Calculated properties

At the PET-OMat-S+D3(BJ) (machine-learned potential) level, COS (carbonyl sulphide) [R3m] (at 2 GPa) shows a lowest zone-center optical phonon frequency (negative if imaginary) of 148.1 1/cm.